[ωB97M-V//ωB97X-D3(BJ)] gas-phase dissociation Ir(iPr-amd)(CO)2⁺ → Ir(CO)2⁺ + iPr-amd, iPr-amd: N,N'-diisopropylacetamidinato (remark: not checked against measurements; a ground state's spin is unsure): fragmentation energy at 0 K = 5.71 eV
[HSE06 on r2SCAN geometries] low-density amorphous InGaZnO4 (5.53 g/cm³), O atom (bonded to 3 In and 1 Zn; 2.56 Å from the defect) at an O vacancy holding one H (charge +1; as H on metal; the missing O was bonded to 1 In and 2 Zn; nearest metals Zn at 1.5 Å, Zn at 1.6 Å, In at 2.5 Å, Ga at 2.9 Å and Zn at 3.4 Å) (remark: such values missed their lab check; a learned potential made the glass; the sign means little, as η is near 1): ¹⁷O QCC (C_Q) = -2.45 MHz
[ωB97M-V//ωB97X-D3(BJ)] gas-phase dissociative ionization e⁻ + SeCl(OMe) → Se(OMe)⁺ + Cl + 2 e⁻ (remark: not checked against measurements): 0 K thermochemical limit for the reaction = 11.37 eV
[r2SCAN ΔSCF on r2SCAN+rVV10 geometries] 0.25 ML O(hcp)/Ru(0001)-(2×2), O atom (bonded to C, and to 2 Ru of the surface; accepting an H bond from O) of intact adsorbed hexafluoroacetylacetone (enol), adsorbed at a surface density of 0.99 × 10¹⁴ per cm² (remark: not checked against measurements): core-level O 1s binding-energy shift (relative to O bonded to C in gaseous Hhfac, after adding the adsorbate-free surface's work function) = -2.88 eV, initial-state part of the O 1s shift (relative to O bonded to C in gaseous Hhfac, after adding the adsorbate-free surface's work function) = 0.45 eV, final-state (screening) part of the O 1s shift (relative to O bonded to C in gaseous Hhfac, after adding the adsorbate-free surface's work function) = -3.33 eV
[PBE0-D3(BJ)] gaseous Ti(SiMe3)4: min. d(Ti-Si) (central atom–ligand) = 2.419 Å, largest Ti-Si separation between central Ti and a ligand Si = 2.682 Å, partial charge on the central Ti from IAO population analysis = 0.79 e, atoms-in-molecules (AIM) charge of the central Ti atom = 1.30 e
[r2SCAN+rVV10] hydroxylated hexagonal La2O3(0001), with 10.0 OH per nm², band of the bend of OH bonded to two La (mixed with the bend of OH bonded to three La; the lower in wavenumber of 2 such; one mode per cell), 1.2 nm² cell (remark: such values missed their lab check in r2SCAN+rVV10; one of several forms of this termination): harmonic vibrational wavenumber ν̃ = 456 cm⁻¹, harmonic wavenumber ν̃ of the deuterated analogue (D instead of H) = 360 cm⁻¹
[transition-state theory on r2SCAN+rVV10] bare (110) face of molybdenum, MoCl5 adsorbed on a full inhibitor layer of thiophene (bound by thiophene → C4H4S*; 2.6 per nm²), less one molecule per cell,, 1.54 nm² slab cell, gas phase at 10 Pa (remark: not checked against measurements; with estimated vibrations): log10 θ_eq of the intact molecule at 400 °C, neglecting reactions = 0.0
[CCSD(T)//ωB97X-D3(BJ)] insertion reaction SiH3N(CH3)2 + SiH2 → CH3N(CH3)SiH2SiH3 in the gas phase: enthalpy of reaction at 298 K = -219.7 kJ mol⁻¹
[DFT-r2SCAN] hexagonal boron nitride, defect pair of interstitial H and a N-on-B antisite defect (H_{i}–N_{B}), C3v-symmetric defect of charge +1, computed at the measured unit-cell dimensions: d(H···N) from the defect H to the closest acceptor it faces = 1.858 Å, bond length r(N–H) in the defect centre = 1.050 Å, total spin magnetic moment = 0 Bohr magnetons
[RPBE ΔSCF on r2SCAN+rVV10 geometries] p(2×2)-O/Ir(111) (0.25 ML, fcc hollow), O atom (in CO; bonded to C) of reacted Mo(CO)6 (split into C5MoO5 (on Ir and O) and CO (on Ir)), adsorbed at a surface density of 0.98 × 10¹⁴ per cm² (remark: not checked against measurements; other products may be lower): chemical shift ΔE_b of the O 1s photoelectron line against C-bonded O in Mo hexacarbonyl vapour, on adding the substrate's work function before adsorption = -3.84 eV
[transition-state theory on r2SCAN+rVV10] bare (110) face of tungsten, reaction Ru(tmm)(CO)3 → Ru(tmm)(CO)2* + CO* (Ru(tmm)(CO)3 = tricarbonyl(trimethylenemethane)ruthenium) at a full inhibitor layer of butanethiol (bound by BuSH → C4H9* + S* + ½ H2; 2.7 per nm²), 1.48 nm² slab cell, gas phase at 10 Pa (remark: not checked against measurements; the inhibitors move aside, over an unknown barrier; with estimated vibrations): E_a(from adsorbed state, 250 °C) in the Arrhenius rate law = 0.37 eV, log10(ν / s⁻¹) of the reaction out of the adsorbed state at 250 °C = 10.4, log10 of the first-order rate constant for reaction of the adsorbed species, in s⁻¹, at 250 °C = 6.8, log10 k_r (reverse reaction, k_r in s⁻¹) at 250 °C = 3.5, log10 of the forward rate per site in s⁻¹ at 250 °C, ignoring the reverse reaction = -1.9
[DFT-HSE06] interstitial O2 molecule in a-InZnO with In:Zn = 2:1, at a site beside a void where it rests at charge 0 as a triplet O2 molecule, with O bonded to Zn at 2.18 Å, In at 2.62 Å, and O bonded to In at 2.59 Å (remark: a learned potential made the glass; not checked against measurements, and a related check on crystals missed; one site in one model; includes a lasting rearrangement of the glass): (1-/0) level's depth below the conduction band minimum = 0.92 eV, (2-/1-) level's depth below the conduction band minimum = -0.04 eV
[PBE0-D3(BJ)//ωB97X-D3(BJ)] electron-induced cleavage of a free HfCl4(OH2) molecule into neutral HfCl4, the H2O⁺ fragment ion and 2 outgoing electrons (remark: not checked against measurements): 0 K thermochemical limit for the reaction = 12.99 eV
[PBEsol ΔSCF on r2SCAN+rVV10 geometries] amorphous SiO2 with 4.1 F atoms/nm², N atom (bonded to 2 C, and to Si of the surface) of intact adsorbed imidazole, adsorbed at a surface density of 0.69 × 10¹⁴ per cm² (remark: not checked against measurements; one small patch, and a learned potential made the glass; the surface is metastable, as it has a lower form): core-level N 1s binding-energy shift (relative to N bonded to 2 C in gaseous imidazole) = 2.28 eV
[r2SCAN-D4/SMD//B3LYP-D4 with no outer waters] aqueous half-reaction [CrO2(OH)2] + 2 H2O + 3 H⁺ + 3 e⁻ ⇌ [Cr(OH)3(H2O)3] (remark: the same calculation in ωB97M-V/SMD missed its lab check; the method's mean absolute error on like measurements is 0.26 V): standard reduction potential E° versus the standard hydrogen electrode = 0.64 V
[DFT-r2SCAN] t-hafnium dioxide, Hf-site Bi (Bi_{Hf}): minimum Bi–O interatomic distance in charge state +1 = 2.08 Å, magnitude of the Bi displacement from its lattice site for defect charge +1 = 0.00 Å